First-principles data

At the PET-OMAD-S (machine-learned potential) level, AuIn$_{4}$AlTe$_{8}$ (P$\bar{4}$2m) shows a lowest zone-center optical phonon frequency (negative if imaginary) of 23.70 cm⁻¹, a lattice thermal conductivity at 300 K, averaged over x, y and z of 0.717 W m⁻¹ K⁻¹, a phonon thermal conductivity perpendicular to the c-axis at 300 K of 0.863 W m⁻¹ K⁻¹, a lattice thermal conductivity κ$_{L}$ along c at 300 K of 0.425 W m⁻¹ K⁻¹ and an orientation-averaged phonon thermal conductivity at 300 K for isotopically pure material of 0.721 W m⁻¹ K⁻¹. At the r2SCAN+D3(BJ) level, CaMgSbCl (R$\bar{3}$m) shows a mean atomic volume of 26.7 Å³/atom. According to rev-vdW-DF2, ScPt$_{2}$Sn (I4/mmm) (remark: without LO-TO splitting) has a highest Γ-point phonon frequency of 205 cm⁻¹. According to HSE06, HfSSe (P-3m1) has a computed lowest direct band-gap energy E$_{dir}$ of 2.409 eV.